Q: What does r2SCAN give for Cu12Al3Si (space group P4/mmm)?
A: The unscreened Drude plasma energy is 7.77 eV, the minimum unscreened plasma energy over polarizations is 7.39 eV, the lowest plasmon energy is 18.01 eV, the localized surface plasmon resonance quality factor −ε_1/ε_2 at 633 nm is 1.4, the solar absorptance of an opaque sample is 24 % and the visible light transmission (VLT) through a 10 nm film is 44 %.

Task: estimate the r2SCAN result for AlBaRh (space group Pnma, #62).
Answer: electric field gradient V_zz at Ba 3.13 ×10²¹ V/m², asymmetry parameter η of the Ba EFG tensor 0.58, magnitude of the Ba quadrupole coupling constant 17.8 MHz, highest pure quadrupole resonance frequency of barium 9.42 MHz, electric field gradient V_zz at Rh 2.92 ×10²¹ V/m² and asymmetry parameter η of the Rh EFG tensor 0.74

Q: What does r²SCAN shifted to the HSE06 gap give for H₈HfYb₂ (space group Imm2, #44)?
A: The RI at 589 nm (along a) is 4.19, the refractive index along the b axis at 589 nm is 3.87 and the c-axis refractive index at 589 nm is 3.91.

Q: What does r2SCAN give for K4Zn2SnSi (space group Amm2)?
A: The electric field gradient V_zz at Si is -0.75 ×10²¹ V/m² and the asymmetry parameter η of the Si EFG tensor is 0.74.

Task: estimate the r²SCAN+rVV10 result for Bi₂PuSe₆Tl₃ (space group C2/m, #12).
Answer: Pu–Se nearest-neighbor distance 2.93 Å, Bi–Se nearest-neighbor distance 2.95 Å and Tl–Se nearest-neighbor distance 3.26 Å

Q: What does r2SCAN give for NbV₈Zr₃ (space group R3m, #160)?
A: The mean atoms-in-molecules (AIM) basin volume for Zr is 16.2 Å3, the mean atoms-in-molecules (AIM) basin volume for Nb is 19.1 Å3 and the mean atoms-in-molecules (AIM) basin volume for V is 16.3 Å3.

Q: What does r²SCAN+rVV10 give for LaPaS₆Sr₂ (space group R3, #146)?
A: The ΔH_f is -2.22 eV per atom.

Task: estimate the r2SCAN result for Cr₂FeIr (space group Pmmm, #47).
Answer: smallest chromium–chromium separation d_min 2.60 Å and Fe–Ir nearest-neighbor distance 2.60 Å

Task: estimate the r2SCAN result for Co₆Mn₅Sb (space group Immm, #71).
Answer: Sb 5p PDOS per atom integrated over occupied states 3.7 and occupied Sb 5p band center relative to the Fermi level -5.08 eV

Task: estimate the r2SCAN result for Mg₂O₇S₂ (space group P1̄, #2).
Answer: mean atoms-in-molecules (AIM) basin volume for Mg 5.1 Å3, mean atoms-in-molecules (AIM) basin volume for S 7.7 Å3 and mean atoms-in-molecules (AIM) basin volume for O 16.4 Å3

Q: What does r2SCAN give for Cr₂PdS₆Tl₂ (space group C2/m, #12)?
A: The energy above the hull (EAH) is 29 meV/atom, the cohesive energy (E_coh) is 3.68 eV per atom, the D_calc is 5.58 g/cm3 and the formation energy per atom including spin-orbit coupling is -0.659 eV per atom.

Task: estimate the r2SCAN result for Ta₂WZr (space group P4/mmm, #123).
Answer: electronic DOS at the Fermi energy 1.34 per eV per atom

Task: estimate the r2SCAN result for Na₃O₄Tc (space group P2/c, #13).
Answer: depth of the opposite-spin VBM below the overall VBM 2.15 eV and energy of the other spin channel's band edge above the conduction band minimum 0.81 eV

Q: What does r²SCAN+rVV10 give for AgS₄TaTl₂ (space group P2₁/c, #14)?
A: The average electron effective mass is 1.40 m_0.

Q: What does r2SCAN give for AgPd₂Te₂ (space group C2/m, #12)?
A: The mean atoms-in-molecules (AIM) basin volume for Ag is 17.6 Å3, the mean atoms-in-molecules (AIM) basin volume for Pd is 18.2 Å3 and the mean atoms-in-molecules (AIM) basin volume for Te is 27.9 Å3.

Task: estimate the r²SCAN+rVV10 result for Mn₂RaSb₂ (space group I4/mmm, #139).
Answer: average electron effective mass 0.45 m_0

Task: estimate the r²SCAN+rVV10 result for Cl₆InMgNa (space group P3̄1c, #163).
Answer: energy above the hull (EAH) 0.0 meV/atom, cohesive energy (E_coh) 3.38 eV per atom and D_calc 2.88 g/cm3

Task: estimate the r²SCAN+U result for MgMnV4O12 (space group C2).
Answer: Curie temperature T_C 7.7 K, mean-field ordering temperature 12 K, Curie–Weiss θ 12 K, energy width of the spin-wave spectrum 2.6 meV, quadratic spin-wave dispersion coefficient 5.9 meV Å² and exchange stiffness coefficient 0.05 pJ/m

Task: estimate the r2SCAN result for AgAuGa₂Sr (space group Imm2, #44).
Answer: electronic density of states N(E_F) with SO coupling 0.33 per eV per atom

Q: What does r2SCAN give for CaGe₃Ti (space group P6₃/mmc, #194)?
A: The smallest germanium–germanium separation d_min is 2.52 Å, the Ti–Ge nearest-neighbor distance is 2.61 Å and the Ca–Ge nearest-neighbor distance is 3.13 Å.

Q: What does r2SCAN give for As₅HfY₄ (space group I4/m, #87)?
A: The volume-specific absorption cross-section σ_abs/V of a small sphere in H₂O (400–700 nm) is 11 μm²/μm³ and the volume-specific absorption cross-section σ_abs/V of a small sphere in H₂O (700–1350 nm) is 6.3 μm²/μm³.

Task: estimate the r²SCAN+U result for ClMnO₆Se₂Sm (space group P1̄, #2).
Answer: electric field gradient V_zz at Mn 3.77 ×10²¹ V/m², asymmetry parameter η of the Mn EFG tensor 0.87, magnitude of the Mn quadrupole coupling constant 30.1 MHz, highest pure quadrupole resonance frequency of manganese 8.12 MHz, electric field gradient V_zz at Cl -1.95 ×10²¹ V/m² and asymmetry parameter η of the Cl EFG tensor 0.57

Task: estimate the r2SCAN result for Ga₆La₂Ni (space group Fm3̄m, #225).
Answer: bulk elastic modulus 82 GPa

Task: estimate the r2SCAN result for Pd₅PtSb₂ (space group Pbam, #55).
Answer: mean atoms-in-molecules (AIM) basin volume for Pd 15.7 Å3, mean atoms-in-molecules (AIM) basin volume for Pt 18.2 Å3 and mean atoms-in-molecules (AIM) basin volume for Sb 17.0 Å3